crystal  system  theory  remark  result
N on O's site in amorphous In-Ga oxide (In:Ga = 3:1)  at an O site originally bonded to In at 2.06 Å, In at 2.07 Å, In at 2.10 Å, Fermi level at the conduction band minimum, against ½N2 and ½O2  r²SCAN  a learned potential made the glass; not checked against measurements, and a related check on crystals missed; one site in one model; in a larger cell the conduction band may take its electrons  energy of formation for charge state -1 5.06 eV
dimethylaluminum chloride on clean ZrN(100)  molecular adsorbate, areal density 0.73 nm⁻²  vdW-DF2  the same calculation in r2SCAN+rVV10 missed its lab check  binding energy relative to ½ (Me2AlCl)2 in the gas phase (negative = more stable than the free molecule) -1.49 eV
*RuOF → *RuF + *O over Ru(0001)  -  harmonic transition-state theory on optB88-vdW//rev-vdW-DF2  the same calculation in rev-vdW-DF2 missed its lab check on barriers  log10 of the forward rate constant in s⁻¹ at 200 °C 10.2; log10 of the forward rate constant in s⁻¹ at 300 °C 10.6; log10 of the forward rate constant in s⁻¹ at 400 °C 11.0; common logarithm of the rate constant of the back reaction in s⁻¹ per site, at 300 °C and unit coverages 4.0
unsupported (110) nanosheet of 10 cation layers taken from cubic rock-salt MgO (Fm-3m)  2 by 2 cell, each surface having taken up 2 HCl for every 50 Å²  r2SCAN+rVV10  the same calculation in HSE06 missed its lab check; sensitive to the arrangement of H; the k-mesh can miss a band edge  ionisation energy I from bulk Ev (mean of top and bottom faces) 7.98 eV
non-crystalline Al2O3 carrying 7.2 OH per nm² of surface  surface O atom (bonded to H and 2 Al; donating an H bond to O; 2.5 Å below the adsorbate-free surface's top heavy atom) beside intact adsorbed TiBr4, coverage 0.90 × 10¹⁴ cm⁻²  HSE06 ΔSCF on r2SCAN+rVV10 geometries  its lab check passed, but had no case like this; one small patch, and a learned potential made the glass; the surface is metastable, as it has a lower form; partly dissociated, with a bond stretched by over 18%; a bond of the surface opens  EB(O 1s) (adsorbate-free surface E_vac = 0, calibrated to one experimental line) 537.90 eV; XPS chemical shift of O 1s from the substrate component 1.90 eV
amorphous Si2N2O with 1.7 NH2, 3.4 OH and 3.4 NH per nm²  reaction O-H* + AsH3 → O-AsH2* + H2, 1.18 nm² cell  ωB97M-V//r2SCAN+rVV10  not checked against measurements; its edge-sharing tetrahedra may be unusually reactive; one patch of a glass that a learned potential made; the slab has a lower form  adsorbed-product state energy with respect to the isolated reactants 0.33 eV; energy of the separated products relative to the separated reactants 0.38 eV; overall energy change from isolated reactants to isolated products (with annealing of the surface) 0.28 eV; ΔE_des (gaseous product) 0.05 eV
Ta-doped SnO2 (P42/mnm, 4.17% of Sn sites substituted, 1.1×10²¹ cm⁻³)  neutral dopants in a periodic supercell, undoped r2SCAN lattice parameters  r²SCAN  the same calculation in HSE06 missed its lab check  change in the electron optical mass on including SOC (rigid bands of the undoped host filled with as many electrons) 0.0 %
amorphous In-Ga-O with In:Ga = 1:1  In atom (bonded to 6 O at 2.16 to 2.33 Å), defect-free, melt-quenched sample 2  HSE06 on r2SCAN geometries  such values missed their lab check, which had only other elements; a learned potential made the glass  ¹¹⁵In C_Q 47 MHz